| formula | space group | case | method | electron affinity [eV] |
|---|---|---|---|---|
| monoclinic Cu<sub>10</sub>Hg<sub>3</sub>Zn<sub>2</sub>Sn<sub>5</sub>S<sub>20</sub>(11-4) slab | C2 | outermost layer Hg<sub>3</sub>Zn<sub>2</sub>Sn<sub>5</sub>S<sub>10</sub>, subsurface Cu<sub>10</sub>S<sub>10</sub>, from the bulk band edges | r²SCAN | 5.08 |